Ni7Pt2Fe2Mn (Pmmm) was studied in SCAN, where its magnetic moment equals 1.36 μB/atom.

A free-standing 2D crystal of SnZrSe4 (biaxially strained in plane by -1.5%) was studied in revPBE, where its computed band gap equals 0.00 eV.